Calculated properties

Task: estimate the SCAN+rVV10 result for a (0001)-oriented surface of Sn4AuCo2 (space group No. 166) (9.0 Å slab) (remark: doubtful: it includes the strain energy of another functional's geometry).
Answer: surface energy 1.11 J/m2

Task: estimate the hybrid DFT (HSE06) result for a (110)-oriented surface of Pd2B (space group No. 58) (6.9 Å slab) (remark: doubtful: it includes the strain energy of another functional's geometry).
Answer: surface energy 1.36 J/m2

Task: estimate the HSEsol result for a (100)-oriented surface of TaBa2S2Se2 (space group No. 139) (9.5 Å slab) (remark: doubtful: it includes the strain energy of another functional's geometry).
Answer: surface energy 0.55 J/m2

Task: estimate the hybrid DFT (HSE06) result for the (11-20) surface of Nb2GaC (space group R-3m) (7.8 Å film) (remark: doubtful: it includes the strain energy of another functional's geometry).
Answer: surface energy 2.56 J/m2

Q: What does PET-OMat-S (machine-learned potential) give for a (110)-oriented surface of SnS2 (tin(IV) sulfide) (space group No. 122) (10.1 Å slab)?
A: The surface energy is 0.49 J/m2.

Task: estimate the hybrid DFT (HSE06) result for a (10-10)-oriented surface of Pt5Fe (space group No. 189) (12.4 Å slab) (remark: doubtful: it includes the strain energy of another functional's geometry).
Answer: surface energy 2.09 J/m2

Q: What does DFT-LDA give for a (110)-oriented surface of Al2RhRu (space group No. 225) (8.4 Å slab) (remark: doubtful: it includes the strain energy of another functional's geometry)?
A: The surface energy is 2.62 J/m2.

Q: What does BEEF-vdW give for a (110)-oriented surface of BiSn4Te5 (space group No. 87) (21.1 Å slab) (remark: doubtful: it includes the strain energy of another functional's geometry)?
A: The surface energy is 0.28 J/m2.

Q: What does PET-OMat-S (machine-learned potential) give for a (001)-oriented surface of Sn6InNi4 (space group No. 121) (14.1 Å slab)?
A: The surface energy is 0.51 J/m2.

Task: estimate the r2SCAN+SOC result for a (0001)-oriented surface of Sn2Ta (space group No. 180) (12.3 Å slab) (remark: doubtful: it includes the strain energy of another functional's geometry).
Answer: surface energy 1.25 J/m2

Q: What does DFT (r2SCAN) give for a (110)-oriented surface of Al5AgCo4 (space group No. 123) (4.0 Å slab)?
A: The surface energy is 2.18 J/m2.

Task: estimate the hybrid DFT (HSE06) result for a (100)-oriented surface of AlAg2 (space group No. 15) (14.2 Å slab) (remark: doubtful: it includes the strain energy of another functional's geometry).
Answer: surface energy 0.98 J/m2

Task: estimate the WC result for a (100)-oriented surface of ordered In0.8Ga0.2As (space group No. 82) (9.5 Å slab) (remark: doubtful: it includes the strain energy of another functional's geometry).
Answer: surface energy 0.79 J/m2

Task: estimate the DFT (PBEsol) result for a (100)-oriented surface of In2Ni9La (space group No. 127) (8.2 Å slab).
Answer: surface energy 1.95 J/m2

Task: estimate the HSE12s result for a (11-20)-oriented surface of Cr2AlC (chromium aluminum carbide) (space group No. 166) (7.0 Å slab) (remark: doubtful: it includes the strain energy of another functional's geometry).
Answer: surface energy 1.40 J/m2

Task: estimate the EAM (force field) result for the (100) surface of Zr2Co2Au (space group P4/mbm) (10.3 Å film).
Answer: surface energy 1.73 J/m2